{"compound": "ordered PbS0.5Se0.5", "space_group": "P4/nmm", "system": "initial space group P4/nmm", "method": "rev-vdW-DF2", "formation enthalpy [eV/atom]": -0.61}
{"compound": "rock salt HgS", "space_group": "Fm-3m", "method": "PET-OMat-S (machine-learned potential)", "remark": "doubtful: it includes the strain energy of another functional's geometry", "formation enthalpy [eV/atom]": 0.05, "experimental value": "HgS (cinnabar (red), P3121): formation enthalpy -13.9 kcal/mol, or -0.3014 eV/atom"}
{"compound": "As17 Mn6 Tm6", "space_group": "I-43m", "method": "DFT (PBE)", "formation enthalpy [eV/atom]": -0.38}
{"compound": "Cu3 In3 Sn2", "space_group": "P4mm", "method": "PET-OMAD-S (machine-learned potential)", "formation enthalpy [eV/atom]": 0.11}
{"compound": "ordered In0.125Ga0.875Se", "space_group": "P3m1", "method": "PBE+D3(BJ)", "formation enthalpy [eV/atom]": -0.54}
{"compound": "Fe1 Ni6 Pt1", "space_group": "Fm-3m", "method": "DFT (PBEsol)", "formation enthalpy [eV/atom]": -0.06}
{"compound": "ordered YTa0.5Nb0.5O4", "space_group": "P2", "method": "LAK", "remark": "doubtful: it includes the strain energy of another functional's geometry", "formation enthalpy [eV/atom]": -3.56}
{"compound": "Al1 S4 V1", "space_group": "P-6m2", "method": "PET-OMat-S (machine-learned potential)", "remark": "doubtful: it includes the strain energy of another functional's geometry", "formation enthalpy [eV/atom]": -0.59}